Computed values

Within r2SCAN+rVV10, the band of the O-H stretch of OH bonded to Hf (one mode per cell) at the reacting site before the step O-H* + AlMe3 → O-AlMe2* + CH4 on hydroxylated (-111) face of monoclinic-phase HfO2 with singly coordinated OH at 2.3 nm⁻² and bridging OH at 2.3 nm⁻² (1.3 nm² cell) is found to have a mean bond distance of the stretching bonds of 0.961 Å and a k∥ (Cartesian, interatomic, along the bond) of 49.7 eV/Å².
Within r2SCAN+rVV10, a Ge atom (in GeI2; bonded to 2 I, and to 2 O of the surface) of the adsorbed product of the step O-H* + O-GeI3* → (O)2GeI2* + HI (earlier: GeI4 binds at O-H and loses I as HI) on a-SiO2 (4.1 OH/nm²) (coverage 0.69 per nm²) (remark: one small patch, and a learned potential made the glass; the surface is metastable, as it has a lower form; the product may have lower forms) is found to have a d_min(Ge–I) of 2.48 Å, a maximum bond distance r_max(Ge–I) of 2.49 Å, a d_min(Ge_ads–O_surf) of 1.76 Å, a longest Ge–O(surf) bond length of 1.79 Å and a vertical distance above the highest heavy atom of the adsorbate-free surface of 0.7 Å.